## AgBS2 in I-42d, (211) surface
r2SCAN results
surface energy: 0.33 J/m²

## chalcopyrite As2BeSi in I-42d, no. 122, (110) surface plane
r2SCAN results
ionization energy: 5.45 eV

## GaLu3N in Pm-3m, no. 221, (210) surface plane
r2SCAN results
surface energy: 1.58 J/m²

## AlCs2GaSe4 in C2, no. 5
r2SCAN results
magnetic moment: 0.00 μB per atom

## AlLiSi in Cmmm, no. 65
Meep, on r2SCAN results
wire-grid extinction ratio at 365 nm: 32.0 dB
wire-grid transmittance at 365 nm: 65 %

## AgAuCdGeTe4 in I-4, no. 82
r2SCAN results
formation energy: -0.18 eV per atom

## Mg6O8W in Cmmm, no. 65
r2SCAN with independent particles and G0W0's gap, at long wavelengths results
long-wave birefringence by independent particles: 0.305
long-wave refractive index by independent particles: 1.89

## Ge4Se5Sn in Pnma, no. 62, (100) surface plane
r2SCAN+rVV10 results
surface energy: 0.26 J/m²

## Ag2STe in Cmc21, no. 36
r2SCAN+rVV10 results
ratio of the second-greatest to the greatest of the three principal plasma energies: 1
share of sunlight that a flat surface absorbs: 69 %
transmittance of daylight through a film 200 nm thick: 1 %
plasmonic quality −ε1/ε2 at 555 nm: 0.00
reflectance at 555 nm: 32 %
contrast of the reflectance between polarisations at 555 nm: 13 points

## In5Li5Ni3O15Zn2 in Cmcm, no. 63
r2SCAN results
volume: 10.4 Å³ per atom

## BC2ClF12OS in P1, no. 1
r2SCAN+D4 results
bulk modulus: 7 GPa

## Br4F10H4Si3Y4 in P-1, no. 2
r2SCAN results
calculated band gap: 2.50 eV

## Sr8Ni7H24 in Pm-3m
r2SCAN results
least plasma energy over polarisations: 3.47 eV
ratio of the second-greatest to the greatest of the three principal plasma energies: 1
share of sunlight that a flat surface absorbs: 49 %
transmittance of daylight through a film 200 nm thick: 3 %
plasmonic quality −ε1/ε2 at 555 nm: 0.00
reflectance at 555 nm: 11 %

## CuP2Ta in I-42d, no. 122
r2SCAN results
calculated band gap: 0.00 eV

## Ag3CuSi2Te6 in P-1, no. 2, (001) surface plane
r2SCAN+rVV10 results
surface energy: 0.32 J/m²

## ferroelectric orthorhombic zirconia
r2SCAN results
lattice thermal conductivity in its best direction at 300 K by the Boltzmann equation in r2SCAN: 9.73 W/(m K)

## B6Nb5Ni2Tc in Cm, no. 8, (100) surface plane, NM calculation
PBEsol results
surface energy: 3.37 J/m²

## KNiO2 in C2/m
HSE06 results
frequency of the strongest Raman line in HSE06: 594 cm⁻¹
scattering efficiency of the strongest Raman line above 50 cm⁻¹ in HSE06: 638.4 10⁻⁹ per cm and steradian
scattering efficiency of all the Raman lines above 50 cm⁻¹, longitudinal ones aside, in HSE06: 740.7 10⁻⁹ per cm and steradian
share of the strongest Raman line in the spectrum's area, in HSE06: 86 %
highest vibration at Γ, without the longitudinal shift, in HSE06: 619 cm⁻¹

## CaPd6Sb6Sr2Ti3 in Fdd2, no. 43
r2SCAN results
bulk modulus: 87 GPa

## Rb5CuAs2 in P63/mmc
r2SCAN+rVV10 results
lowest optical vibration at Γ: -6 cm⁻¹
highest vibration at Γ, with the longitudinal shift: 279 cm⁻¹

## Cs4Ga4Hg3Te12Zn in C2/c, no. 15
r2SCAN results
density: 5.44 g/cm³
energy above competing phases: 4 meV/atom
cohesive energy: 2.54 eV/atom

## corundum-type lutetium sulfide
r2SCAN results
formation energy: -2.31 eV per atom

## Ba3Na4O24SrTa4Ti4 in R3m, no. 160
DD-r2SCANH with spin-orbit coupling results
calculated band gap: 4.05 eV

## Li5Si3 in R-3m, no. 166
r2SCAN results
shear modulus: 23 GPa
Young's modulus: 55 GPa